{"formula": "an O vacancy near the interface of amorphous HfO2 on amorphous InGaZnO4", "case": "0.8 Å into the amorphous HfO2 from interface 1, at a site bonded to 1 Ga + 2 Hf + 1 Zn", "xc": "TASK", "remark": "one site in one model; a metastable level in HSE06; includes a wider rearrangement of the stack; not converged with the cell's size; the same calculation in HSE06 missed its lab check", "+1/0 trap level above the valence band edge of amorphous InGaZnO4 [eV]": 2.18}
{"formula": "N_O defect near the interface between amorphous Al2O3 and the amorphous InGaZnO4 beneath it", "case": "0.2 angstroms inside the InGaZnO4 (amorphous) from interface 1", "xc": "hybrid DFT (HSE06)", "remark": "one site in one model; a metastable level; the glass itself may hold the carrier; this method missed its lab check", "+1/0 trap level above the valence band edge of amorphous InGaZnO4 [eV]": 2.02, "0/-1 trap level above the valence band edge of amorphous InGaZnO4 [eV]": 2.21}
{"formula": "single oxygen vacancy with an added NH unit near the amorphous SiO2/amorphous InGaZnO4 heterointerface", "case": "5.6 angstroms inside the SiO2 (amorphous) from interface 1", "xc": "TASK", "remark": "one site in one model; one charge is only metastable; the same calculation in HSE06 missed its lab check", "+2/+1 trap level above the valence band edge of amorphous InGaZnO4 [eV]": -0.37}